DFT results

PBEsol predicts that ScIn2N3 in #36 has a formation energy per atom of -0.6 eV atom⁻¹.
MACE-MPA-0 (machine-learned potential) predicts that Sc8In in #139 has a mean atomic volume of 24 Å^3/atom.
r2SCAN gives InSn in P4/mmm a density of states within about 0.2 eV of the Fermi energy of 0.485 states/eV per atom and a Fermi-surface average of v_F of 11.94 10⁵ m/s.
PET-MAD-S 1.6 (machine-learned potential) gives LuZrPSe in #160 an isotropic shear modulus μ (Hill approximation) of 57.12 GPa, a VRH-averaged elastic modulus E of 144.2 GPa, a c11 of 161.4 GPa, a c12 of 53.91 GPa, a c13 of 75.72 GPa and a c33 of 186.1 GPa.